Simulation summary

Mo2S3Se [P21/m], sheet, 2 layers / DFT-LDA / electron affinity 4.7 eV